r2SCAN+rVV10 gives CO adsorbed on H-terminated Si(100)-(2×1) with one H per dimer atom (coverage 0.85 per nm², reacted: its C on 2 Si, inserted into a surface bond, and in the surface 1 Si-Si bond opened) (remark: not checked against measurements; other products may be lower) a reactive adsorption energy from the gas (negative if exothermic) of -0.31 eV.
r2SCAN+rVV10 predicts that atomic O adsorbed on α-cristobalite SiO2(101) with 4.9 NH2 per nm² (coverage 0.61 per nm², reacted: NOH2 (with NH2 from the surface, on Si)) (remark: not checked against measurements; the surface is metastable, as it has a lower form; other products may be lower) has a reactive adsorption energy from the gas (negative if exothermic) of -3.17 eV.